First-principles data

| compound | case | functional | remark | result |
|---|---|---|---|---|
| GeF(OH) + F⁻ channel of DEA to gaseous GeF2(OH) | - | PBE0-D3(BJ)//ωB97X-D3(BJ) | not checked against measurements | thermochemical threshold E_th(0 K) -0.28 eV |
| otherwise H-passivated Si(001)-2×1 surface | reaction SiH2Cl2(g) → SiH2Cl* + Cl* (dissociative adsorption; SiH2Cl goes to the C atom and Cl to the Si atom) at the two atoms of one dimer (bare Si and bare C), A = 2.36 nm² per surface cell | r²SCAN+rVV10 | - | ΔZPE‡ (transition state minus adsorbed state) -0.01 eV; ΔZPE of the transition state relative to the separated reactants 0.01 eV; zero-point correction to E_ads before reaction 0.02 eV; ZPE correction to the reaction energy, separated reactants → product 0.03 eV |
| reaction 3 Ir(C2H4)2Cp(g) + 10 SiH2I2(g) → Ir3Si5(s) + 3 CpH(g) + 5 SiI4(g) + 6 C2H4(g) + 17/2 H2(g) | - | CCSD(T) with measured sublimation enthalpies and rev-vdW-DF2's formation energy of the solid | - | enthalpy of reaction at 298 K -5.27 eV |
| gas-phase reaction MoCl5 + HCOOH → Mo(HCOO)Cl4 + HCl | - | CCSD(T)//ωB97X-D3(BJ) (ωB97X-V for some structures) | the same calculation in ωB97M-V missed its lab check on transition metals' reaction enthalpies | H(products) − H(reactants) at 298 K -16.9 kJ/mol |
| pristine MgO(100) | recoil ejection of O from the surface, outermost surface O, 5-fold coordinated to Mg, one run after a 11.16 eV kick straight out along the normal, lateral cell area 1.41 nm², 0 K | r²SCAN molecular dynamics | - | normal component of the O kinetic energy after 49.08 fs 1.51 eV; normal component of the O kinetic energy after 60.08 fs 1.23 eV |
| bare amorphous InGaZnO4 | C atom (bonded to 3 H and N; one of 8 alike) of intact adsorbed Zr(NMe2)4, coverage 0.86 per nm² | PBEsol ΔSCF on r²SCAN+rVV10 geometries | its lab check passed, but had no case like this; one small patch, and a learned potential made the glass; partly dissociated, with a bond stretched by over 18% | carbon 1s ionisation energy referred to the adsorbate-free surface's vacuum level after calibration against a single measured line 291.17 eV |
| hexagonal La2O3(0001) surface with a hydroxyl density of 10.0 OH/nm² | reaction O-H* + SiMe3(NMe2) → O-SiMe3* + HNMe2 (SiMe3(NMe2) = (dimethylamino)trimethylsilane), at a gas pressure of 10 Pa, in a 1.20 nm² simulation cell | transition-state theory on rev-vdW-DF2//r²SCAN+rVV10 | this method missed its lab check on sticking probabilities; the slab has a lower form; the surface has many forms, and lower ones may exist | log10 of the site-normalised net rate (s⁻¹) at 150 °C, parallel reactions not considered -8.3; log10 of the site-normalised net rate (s⁻¹) at 250 °C, parallel reactions not considered -7.3; log10 of the site-normalised net rate (s⁻¹) at 350 °C, parallel reactions not considered -6.7; log10 of the site-normalised net rate (s⁻¹) at 450 °C, parallel reactions not considered -6.2 |
| bare Mo(110) versus α-cristobalite SiO2(101) with 4.9 single silanols per nm² | initial uptake of MoCl5 with no inhibitor, precursor pressure of 10 Pa | transition-state theory on r²SCAN+rVV10 (no better than guessing on published processes) | this method missed its lab check on sticking probabilities; first steps on ideal surfaces, not a film's selectivity; this approach missed its lab check on selectivity; uptake on Mo(110) may be too high; uptake on hydroxylated cristobalite may be too high | log10 of the uptake rate on Mo(110) over that on hydroxylated cristobalite (250 °C) 0.0; log10 of the uptake rate on Mo(110) over that on hydroxylated cristobalite (400 °C) 0.0; log10 of the uptake rate on Mo(110) over that on hydroxylated cristobalite (550 °C) 0.2 |
| reaction of [Si(H3SiO4)(OH)3] with H4SiO4 in water to give [Si(H3SiO4)2(OH)2] and H2O | ligand, in any protonation state: silicate | PBE0-D3(BJ)/SMD//B3LYP-D4 with no outer waters | not checked against measurements, and ωB97M-V/SMD's mean absolute error on binding constants is 8.1 log units | log_10 K (25 °C) 1.6 |
| HfCp2Cl2 adsorbed on bare Mo(110) | coverage 0.89 per nm², intact | rev-vdW-DF2 | the same calculation in r2SCAN+rVV10 missed its lab check; at best metastable, as a reacted form is lower in r2SCAN+rVV10 | adsorption energy, defined as E(adsorbate/surface) − E(surface) − E(free adsorbate) -2.12 eV |
| amorphous silicon nitride with excess silicon and 13 at.% incorporated H (SiN:H, simulated as Si52N56H16) | reaction Si-N + H2O → Si-OH + H-N of one molecule with one Si-N bond, at one 1.75 Å bond picked as typical, with the attacked Si bonded to 1 H and 3 N, and the leaving N to 3 Si at angles of 108° and 125° to the bond, with the molecule beside it, before it reacts | r²SCAN+rVV10 | the glass is a bond-switching model; other bonds change too | net Bader charge of the silicon atom under attack 3.00 e; Bader charge on the leaving N atom -2.33 e; Bader effective charge of the O atom originating from the molecule -1.30 e; QTAIM charge of the transferred H atom 0.63 e |
| dissociative attachment process e + CH4 → H + CH3⁻ in the gas phase | - | B2GP-PLYP-D3(BJ)//ωB97X-D3(BJ) | not checked against measurements | thermochemical threshold E_th(0 K) 4.41 eV |